Computed values

## Sr₂LuRuO₆ [P4/mmm, no. 123]
r2SCAN meta-GGA results
remark: not the ground state; doubtful
spin polarization P close to the Fermi level: 7.38 %

## Mg₃CoO₆ [R-3, no. 148]
PET-OMat-S (machine-learned potential) results
min. optical phonon freq. at Γ (imag. as negative): 134.7 1/cm